First-principles data

Compound, Space group, Case, Method, Remark, Result
Fe3PtPd3Ni5, Pm, "neutral Pt-on-Fe antisite (next to 6 Ni, 4 Pd and 2 Pt), 24-atom cell, from the pure elements", r2SCAN+rVV10, doubtful: it includes the strain energy of another functional's geometry, ΔEf 0.49 eV
Ti2Pd3In, P-3m1, "Zr atom occupying a Ti lattice site (next to 3 In, 8 Pd and 3 Ti), 1 out of 12", r2SCAN+SOC, -, electronic density of states near the Fermi level (within about 0.4 eV) 0.833 states/eV per atom
CsAgBr2, -, "(100) film, about 10 Å thick, with Li for the outermost Ag", DFT-HSE06, -, calculated band gap 3.95 eV
Pt2Au(0001) surface, P-3m1, d_slab = 7.0 Å, rVV10+SOC, -, specific surface energy 1.67 J m⁻²
SrBPO5, P31, "Ge substituting for P, 1 in 9", r2SCANh, doubtful: the cell isn't fully relaxed, calculated largest eigenvalue gap in the neighborhood of the Fermi level 5.945 eV; calculated E_LUMO − E_HOMO 1.167 eV; net μ_spin per cell 1 Bohr magnetons; maximum spin magnetic moment on a single atom 0.348 Bohr magnetons
Mg2CdZnSe4(010) surface, Cm, d_slab = 4.2 Å, DFT (LDA), -, VBM depth below vacuum 6.41 eV
Ta5NbRh2, P-4m2, "W substituting for Nb, 1 in 4", TM, doubtful: it includes the strain energy of another functional's geometry, substitution energy 0.49 eV
KRhSe2, R-3m, -, DFT-PBEsol, -, compression modulus 58 GPa
NbNiGe(100) surface, Pnma, d_slab = 9.4 Å, DFT-PBEsol, -, work function Φ 4.79 eV
moncheite (platinum ditelluride), -, "Cd atom occupying a Pt lattice site, 1 out of 9", DFT-HSE06, -, electronic density of states near the Fermi level (within about 0.4 eV) 0.313 states/eV per atom
HgZn7SeTe7, Pm, "Sb substituting for Te (site 3 of 7), 1 in 14", DFT (LDA), doubtful, net μ_spin per cell 0.300 Bohr magnetons; maximum spin magnetic moment on a single atom 0.088 Bohr magnetons
RhBiS2, R-3m, "O atom occupying a S lattice site, 1 out of 14", DFT-PBEsol, -, electronic density of states near the Fermi level (within about 0.4 eV) 0.259 states/eV per atom
α-tin monoxide, P4/nmm, "Br atom occupying an O lattice site, 1 out of 16", DFT-HSE06, doubtful: it includes the strain energy of another functional's geometry, substitution energy 3.67 eV
Ti3Co4Cu, R-3m, "neutral Cu antisite on the Ti site (8-fold site), 32-atom supercell, referenced to the pure elements", optB88-vdW, doubtful: it includes the strain energy of another functional's geometry, ΔEf 0.95 eV
Ti3MoPt(010) surface, Cmcm, d_slab = 7.9 Å, DFT-r2SCAN, -, work function Φ 3.85 eV
Rb3AuSn4(100) surface, Pmmn, d_slab = 10.6 Å, DFT (LDA), -, CBM depth below vacuum 3.11 eV